With GGA-PBEsol, we obtain for Fe3Ni3SbAs2 in P-62m (remark: not the ground state) a longitudinal speed of sound in a polycrystal of 4.779 km/s, a transverse speed of sound in a polycrystal of 2.006 km/s and an elastic Debye temperature of 287.1 K.
Calculations on LiCa4Ga3N6 in No. 229 with SevenNet-0 (machine-learned potential) yield a longitudinal speed of sound in a polycrystal of 4.400 km/s, a transverse speed of sound in a polycrystal of 2.130 km/s and an elastic Debye temperature of 281.4 K.
Calculations on Hf3InN4 in Pm-3m with GGA-PBEsol yield a longitudinal speed of sound in a polycrystal of 5.686 km/s, a transverse speed of sound in a polycrystal of 3.114 km/s and an elastic Debye temperature of 454.4 K.
With PET-MAD-S 1.6 (machine-learned potential), we obtain for CaYAgGa in F-43m a longitudinal speed of sound in a polycrystal of 4.192 km/s, a transverse speed of sound in a polycrystal of 2.408 km/s and an elastic Debye temperature of 276.6 K.
Calculations on Gd2Rh6BC in Fm-3m with MACE-MPA-0 (machine-learned potential) yield a longitudinal speed of sound in a polycrystal of 5.026 km/s, a transverse speed of sound in a polycrystal of 2.510 km/s and an elastic Debye temperature of 341.0 K.
Calculations on Mn5Ge in Cmmm with GGA-PBEsol (remark: doubtful) yield a longitudinal speed of sound in a polycrystal of 6.199 km/s, a transverse speed of sound in a polycrystal of 3.249 km/s and an elastic Debye temperature of 484.7 K.
With GGA-PBEsol, we obtain for Nb6AlIn2C3 in Cm a longitudinal speed of sound in a polycrystal of 6.486 km/s, a transverse speed of sound in a polycrystal of 3.821 km/s and an elastic Debye temperature of 510.2 K.
With r²SCAN, we obtain for FePdNi in I4mm a longitudinal speed of sound in a polycrystal of 5.343 km/s, a transverse speed of sound in a polycrystal of 2.622 km/s and an elastic Debye temperature of 376.7 K.